Calculated properties

## PtGe3 in R-3m
r2SCAN meta-GGA results
density: 8.46 g/cm³
energy above competing phases: 98 meV/atom
cohesive energy: 4.49 eV/atom
states at Fermi level: 0.34 per eV per atom

## CoIrBe2 in Fm-3m
r2SCAN meta-GGA results
density: 11.15 g/cm³
energy above competing phases: 40 meV/atom
cohesive energy: 5.28 eV/atom
states at Fermi level: 0.26 per eV per atom

## Co7H in R-3m
DFT (PBEsol) results
density: 9.21 g/cm³
states at Fermi level: 0.99 per eV per atom

## LaBeAs2 in P4/nmm
r2SCAN meta-GGA results
density: 6.09 g/cm³
energy above competing phases: 150 meV/atom
cohesive energy: 4.25 eV/atom
states at Fermi level: 0.27 per eV per atom

## AgAsSe3 in P21/c
r2SCAN+rVV10 results
density: 5.49 g/cm³
energy above competing phases: 40 meV/atom
cohesive energy: 2.94 eV/atom

## NbVSb4 in Cm
r2SCAN meta-GGA results
density: 7.96 g/cm³
energy above competing phases: 51 meV/atom
cohesive energy: 3.75 eV/atom
states at Fermi level: 0.16 per eV per atom

## CsGaTe2 in C2/c
r2SCAN meta-GGA results
density: 4.52 g/cm³
energy above competing phases: 23 meV/atom
cohesive energy: 2.90 eV/atom

## HfZnP in P21/m
r2SCAN+rVV10 results
density: 9.07 g/cm³
energy above competing phases: 58 meV/atom
cohesive energy: 4.88 eV/atom
states at Fermi level: 0.26 per eV per atom